Within r²SCAN, Hf2TaNbMn4 (space group P4/mmm) (1 + 1 superlattice) is found to have a reflectance (589 nm) of 54.41 % and a refractive index n (λ = 193 nm) of 1.332.

Within rev-vdW-DF2, MnPtS4 (space group C2/m, No. 12) is found to have a reflectance (589 nm) of 47.84 %, a refractive index n (λ = 589 nm) of 3.893, an imaginary refractive index (589 nm) of 2.431, a refractive index n (λ = 193 nm) of 1.573 and an imaginary refractive index (193 nm) of 1.330.

Within GGA-PBEsol, Zn2VSe2S2 (space group P-4, No. 81) (2/2 superlattice) is found to have a reflectance (589 nm) of 33.26 %, a refractive index n (λ = 589 nm) of 3.575, an imaginary refractive index (589 nm) of 0.704, a refractive index n (λ = 193 nm) of 2.140 and an imaginary refractive index (193 nm) of 1.491.

hexagonal Ti3Sn was studied in BEEF-vdW, where its reflectance (589 nm) equals 53.49 %, its refractive index n (λ = 589 nm) equals 3.144, its imaginary refractive index (589 nm) equals 3.141, its refractive index n (λ = 193 nm) equals 1.236 and its imaginary refractive index (193 nm) equals 2.366.